HISS predicts that Rh3Co (space group Pm-3m) (remark: doubtful) has a lowest zone-centre optic mode frequency (negative when imaginary) of 167.4 cm^-1. DFT (PBEsol) predicts that Rh4Bi4Se3S (space group R3) has a lowest zone-centre optic mode frequency (negative when imaginary) of 75.33 cm^-1. PET-OMat-S (machine-learned potential) gives tetragonal CuHg$_2$BS$_4$ (space group I-4) a lowest zone-centre optic mode frequency (negative when imaginary) of 37.37 cm^-1. SG4 predicts that monoclinic MgBe$_2$SeS$_2$ (space group Cc) has a lowest zone-centre optic mode frequency (negative when imaginary) of 84.56 cm^-1. DFT (r2SCAN) predicts that Mg4HgO5 (space group C2/m) has a lowest zone-centre optic mode frequency (negative when imaginary) of 82.92 cm^-1, a mean phonon thermal conductivity κ$_{ph}$ at a temperature of 300 K of 4.464 W/(m·K) and an average lattice thermal conductivity of the isotopically pure crystal at 300 K of 4.508 W/(m·K). DFT (r2SCAN) gives SrGe2Bi (space group P4/mmm) a lowest zone-centre optic mode frequency (negative when imaginary) of -86.25 cm^-1. DFT (r2SCAN) gives trigonal RbCsCd$_2$As$_2$ (space group P-3m1) a lowest zone-centre optic mode frequency (negative when imaginary) of 37.70 cm^-1. DFT (PBEsol) gives tetragonal CoCuGa$_2$ (space group I-4m2) a lowest zone-centre optic mode frequency (negative when imaginary) of 117.7 cm^-1. PET-OMat-S (machine-learned potential) gives rhombohedral Pt$_2$Ag$_3$ (space group R-3m) a lowest zone-centre optic mode frequency (negative when imaginary) of 33.61 cm^-1. DFT (r2SCAN) gives tetragonal Si$_3$CGe$_2$ (space group I-4m2) (-3.6% axial strain along [110] at fixed cross-section) a lowest zone-centre optic mode frequency (negative when imaginary) of 94.40 cm^-1. PET-OMat-S (machine-learned potential) gives orthorhombic Sr$_2$CdPSb (space group Cmc2$_1$) a lowest zone-centre optic mode frequency (negative when imaginary) of 32.04 cm^-1. hybrid DFT (HSE06) gives orthorhombic HfZrN (space group Cmmm) a lowest zone-centre optic mode frequency (negative when imaginary) of 36.26 cm^-1. DFT (r2SCAN) gives tetragonal Sc$_2$SbSe (space group P4/mmm) a lowest zone-centre optic mode frequency (negative when imaginary) of 73.56 cm^-1. hybrid DFT (HSE06) gives rhombohedral H$_4$SnNI$_3$ (space group R3) (fixed H$_4$SnNBr$_3$ cell) a lowest zone-centre optic mode frequency (negative when imaginary) of 32.11 cm^-1. DFT (PBEsol) gives orthorhombic Pb$_3$SiO$_8$ (space group Cmmm) a lowest zone-centre optic mode frequency (negative when imaginary) of 34.40 cm^-1. DFT (r2SCAN) predicts that orthorhombic PbLaAgSeTe$_2$ (space group Cmcm) has a lowest zone-centre optic mode frequency (negative when imaginary) of -31.63 cm^-1.